{"formula": "Sc14Os3Te8", "sg": "P4/mnc", "xc": "r²SCAN+rVV10", "ΔEf [eV atom⁻¹]": -1.1}
{"formula": "triclinic Hf7SiO16", "sg": "P1", "xc": "r²SCAN+rVV10", "ΔEf [eV atom⁻¹]": -3.7}
{"formula": "Cu4Si", "sg": "P213", "xc": "DFT-r2SCAN", "ΔEf [eV atom⁻¹]": -0.1}
{"formula": "HfPo2Te3", "sg": "Cmcm", "xc": "rev-vdW-DF2", "ΔEf [eV atom⁻¹]": -0.4}
{"formula": "rhombohedral YI2", "sg": "R3m", "xc": "DFT-r2SCAN", "ΔEf [eV atom⁻¹]": -1.5}
{"formula": "monoclinic Ba2HgB2O6", "sg": "C2/m", "xc": "r²SCAN0", "ΔEf [eV atom⁻¹]": -2.5}
{"formula": "orthorhombic Tb2BaS4", "sg": "Pnma", "xc": "r²SCAN+rVV10", "ΔEf [eV atom⁻¹]": -2.5}
{"formula": "K2BaYSe3I", "sg": "P21/m", "xc": "DFT-r2SCAN", "ΔEf [eV atom⁻¹]": -2.0}
{"formula": "orthorhombic Sn4NiDy", "sg": "Cmmm", "xc": "DFT-r2SCAN", "ΔEf [eV atom⁻¹]": -0.3}
{"formula": "orthorhombic CoPaGe", "sg": "Pnma", "xc": "DFT-r2SCAN", "ΔEf [eV atom⁻¹]": -0.6}
{"formula": "orthorhombic TiCu2Te3", "sg": "C222", "xc": "r²SCAN+rVV10", "ΔEf [eV atom⁻¹]": -0.4}
{"formula": "trigonal Nb2TiS6", "sg": "P-3m1", "xc": "vdW-DF3-opt2", "ΔEf [eV atom⁻¹]": -1.2}
{"formula": "monoclinic V2BaO6", "sg": "C2/m", "xc": "r²SCAN+rVV10", "ΔEf [eV atom⁻¹]": -2.8, "measured": "V2BaO6 (C222): formation enthalpy = -2282 kJ/mol (298 K)"}
{"formula": "orthorhombic Cu3Pa", "sg": "Pmmn", "xc": "DFT-r2SCAN", "ΔEf [eV atom⁻¹]": 0.1}
{"formula": "rhombohedral Pa7LaO19", "sg": "R3m", "xc": "DFT-r2SCAN", "ΔEf [eV atom⁻¹]": -3.9}
{"formula": "cubic Nb4AgLi3O12", "sg": "Im-3", "xc": "DFT-HSE06", "ΔEf [eV atom⁻¹]": -2.4}
{"formula": "Hf4CN3", "sg": "P4/mmm", "xc": "DFT-r2SCAN", "ΔEf [eV atom⁻¹]": -1.7}
{"formula": "tetragonal Th2La3As5", "sg": "I4/mmm", "xc": "r²SCAN+rVV10", "ΔEf [eV atom⁻¹]": -1.8}
{"formula": "tetragonal In8PtY2", "sg": "P4/mmm", "xc": "DFT-r2SCAN", "ΔEf [eV atom⁻¹]": -0.5}
{"formula": "NdAsSe", "sg": "Pnma", "xc": "r²SCAN+rVV10", "ΔEf [eV atom⁻¹]": -1.7}
{"formula": "tetragonal CuO", "sg": "P42/mmc", "xc": "r²SCAN+U", "ΔEf [eV atom⁻¹]": -0.8, "measured": "CuO (monoclinic, C2/c): formation enthalpy = -155.2 kJ/mol, or -0.8043 eV/atom (298 K)"}
{"formula": "orthorhombic Sc5As4S", "sg": "Immm", "xc": "DFT-r2SCAN", "ΔEf [eV atom⁻¹]": -1.7}
{"formula": "Ag2BeSiO4", "sg": "Pc", "xc": "DFT-r2SCAN", "ΔEf [eV atom⁻¹]": -1.9}
{"formula": "trigonal CoBiTeO6", "sg": "P-31c", "xc": "r²SCAN+U", "ΔEf [eV atom⁻¹]": -1.3}